DFT results

With r2SCAN+rVV10, we obtain for KLaRhH6 [Pmmm] a volume of 11.9 Å³ per atom.